Simulation summary

Within RPBE//rev-vdW-DF2, CH$_{3}$ on Al-terminated RuAl(100) (remark: the same calculation in rev-vdW-DF2 missed its lab check on binding energies) is found to have a harmonic free energy of adsorption at 10 Pa (200 °C) of -0.87 eV, a harmonic free energy of adsorption at 10 Pa (300 °C) of -0.65 eV and a harmonic free energy of adsorption at 10 Pa (400 °C) of -0.43 eV. a slab model of the monoclinic Hf$_{0.5}$Zr$_{0.5}$O$_{2}$ (110) surface (P21/c, free-standing, 8 cation layers) (alternating Hf and Zr planes, 3 O per surface per 38 Å² cell replaced by 2 F each) was studied in r2SCAN+rVV10 (remark: not checked against measurements), where its spacing between cation layers 1 and 2 (counted from the face with the higher vacuum level) equals 1.611 Å, its spacing between cation layers 2 and 3 (counted from the face with the higher vacuum level) equals 2.102 Å, its spacing between cation layers 3 and 4 (counted from the face with the higher vacuum level) equals 1.527 Å, its spacing between cation layers 4 and 5 (counted from the face with the higher vacuum level) equals 2.107 Å, its spacing between cation layers 5 and 6 (counted from the face with the higher vacuum level) equals 1.518 Å and its spacing between cation layers 6 and 7 (counted from the face with the higher vacuum level) equals 2.114 Å. polar orthorhombic Hf$_{0.5}$Zr$_{0.5}$O$_{2}$ whose cation sites are 12.5% Y and 6.25% Ge, with 3.12% of the O sites vacant to compensate (fully relaxed, one Hf$_{13}$Zr$_{13}$Y$_{4}$Ge$_{2}$O$_{62}$ special quasirandom structure (SQS), single-domain, x_1 along the long axis and x_3 along P, with P referenced to fluorite) was studied in LDA (remark: not checked against measurements; functionals disagree widely), where its piezoelectric constant d33 equals -8.1 pm/V and its piezoelectric constant d33,f of a clamped film (along c) equals -7.55 pm/V. The etch step (*Ge)2(*GeH)SiH + H(g) → (*Ge)2SiH2 + *GeH• (H• breaking the Si-Ge dimer bond, from the Si side) on Si$_{0.5}$Ge$_{0.5}$(100)-(2×1) with its dimer atoms each bearing one H (initial first coordination shell of one Si: H at 1.49 Å and Ge at 2.38, 2.39, 2.44 Å, in-plane cell area 1.22 nm²) was studied in r2SCAN+rVV10 (remark: not checked against measurements; one random arrangement of the alloy), where its reaction energy (from the separated reactants to the product) equals -1.45 eV.